Compound; Case; Method; Result
low quartz (silicon(IV) oxide); N–Ga complex (N_O–Ga_Si), defect charge -1, C1 point symmetry; HSE06 at r2SCAN's lattice; nitrogen–silicon bond distance in the defect center 1.686 Å
nonpolar layered hexagonal GaN in which the layers are held flat and scandium substitutes for 33.3% of all cations while occupying only alternate basal layers; Ga32Sc16N48 supercell, cell shape and volume relaxed to zero stress; LDA; "unit-cell edge length a 3.435 Å; unit-cell dimension along the c axis 4.461 Å"